Simulation summary

* a-In–Ga–Zn–O with cation ratio In:Ga:Zn = 1:2:1, metal with a share of the trapped electrons at an O vacancy (charge 0): HSE06 ΔSCF on r²SCAN geometries (remark: not checked against measurements; a learned potential made the glass; some sites include a lasting rearrangement of the glass) Ga 2p core-level shift (CLS) averaged over 19 Ga sites and referenced to the mean Ga binding energy in the defect-free film -0.35 eV, lowest Ga 2p chemical shift from the mean gallium binding energy in the defect-free film (19 sites where the atom is gallium) -0.83 eV, shift in Ga 2p core-electron binding energy (ΔCEBE) from the Ga average of the film without defects, maximum of 19 gallium sites 0.08 eV, intersite spread in the chemical shift of the Ga 2p photoelectron binding energy (1σ, restricted to the 19 sites where that atom is Ga) 0.27 eV, In 3d core-level shift (CLS) averaged over 11 In sites and referenced to the mean In binding energy in the defect-free film -0.49 eV, lowest In 3d chemical shift from the mean indium binding energy in the defect-free film (11 sites where the atom is indium) -1.02 eV
* w-GaN:Lu with Lu at 16.7% of cation sites, 0 GPa, Ga40Lu8N48 quasirandom supercell, single configuration: DFT-HSE06 (remark: not checked against measurements) longitudinal acoustic velocity along c (open circuit) 6.69 km s⁻¹
* germanium-doped 3C-SiC (F-43m) with [Ge_Si] = 4.5×10²⁰ cm⁻³ (0.926% of that sublattice), regularly spaced neutral dopants, constrained to the pristine r2SCAN cell, no SO coupling: TASK on r²SCAN geometries (remark: not checked against measurements) CB velocity ratio (doped/undoped, corrected for zone folding, at the EF expected for 1 e⁻ per dopant) 1, fraction of spectral weight remaining in the unfolded conduction band at the one-electron-per-dopant filling level 100 %, fraction of conduction-band weight on germanium at the level one electron per dopant would fill to 0.7 %, CB weight on replaced host atom (undoped, at EF for n = N_dopant) 0.6 %
* 1L MoS2, adsorbed fluorine at an areal density of 5.7 atoms/nm², reaction F(g) → F(surface), 1.40 nm² surface cell: r²SCAN+rVV10 (remark: not checked against measurements; a rebuilt layer, which a real surface needn't reach; its electronic state is in doubt) mean ΔE_rxn from zero up to this coverage -2.77 eV
* MgO in Fm-3m, interstitial C, neutral, 2 unpaired electrons, 1e20 defects/cm³: PBEsol (partly with r²SCAN force constants) + T-matrix and Boltzmann transport (remark: the same calculation in r2SCAN missed its lab check; leaves out scattering by the defect's spin or reorientation) relative reduction in κph (300 K) 29 %, Δ(1/κ) at 300 K 7.4 m K/kW
* CH3C(O)NCH* + O* -> CH3C(O)NC* + OH* on Co (0001): optB88-vdW//rev-vdW-DF2 (remark: the same calculation in rev-vdW-DF2 missed its lab check; a lower path, on which other bonds change too, may exist) activation barrier with respect to the separately adsorbed reactants 1.49 eV
* GaN in P6_3mc, #186, vacant nitrogen site at a threading dislocation of mixed edge and screw character (Burgers vector a+c), 1/3⟨11-23⟩ dislocation on (1-100), line parallel to [0001], energetically preferred core among those found, defect–defect distance along the line 10.4 Å: DFT-r2SCAN core-centre distance of the minimum-energy site, charge +1 2.1 Å, Voronoi excess volume, before segregation, of its most favourable core site at charge +1 2.7 %
* the reaction CCO* → C2* + O* on Mo(111): harmonic transition-state theory on RPBE//rev-vdW-DF2 log10 of the forward rate constant in s⁻¹ at 200 °C 5.5, log10 of the forward rate constant in s⁻¹ at 300 °C 6.8, log10 of the forward rate constant in s⁻¹ at 400 °C 7.8, log10 of the reverse rate constant in s⁻¹ at 300 °C, per site at unit coverages -1.2